substitutional carbon (C_O) near the interface in an amorphous HfO2-on-InGa3Zn2O8 stack, both layers amorphous, 6.8 Å into the a-InGa3Zn2O8 from interface 2; HISS (remark: one site in one model; the glass itself may hold the carrier; the defect moves or rebonds away from this site; includes a wider rearrangement of the stack; an unsure charge correction; the same calculation in HSE06 missed its lab check); +6/-2 trap level above the valence band edge of amorphous InGa3Zn2O8 3.58 eV
copper interstitial near the heterointerface of an amorphous Al2O3 film on amorphous InGa3Zn2O8, 1.0 Å from interface 2 in a-InGa3Zn2O8, bonded to 4 O for q = +3 and to 2 O for q = +1; HISS (remark: one site in one model; the glass itself may hold the carrier; includes a wider rearrangement of the stack; the defect moves or rebonds away from this site; not converged with the cell's size); +3/+2 trap level above the valence band edge of amorphous InGa3Zn2O8 0.49 eV; +2/+1 trap level above the valence band edge of amorphous InGa3Zn2O8 3.21 eV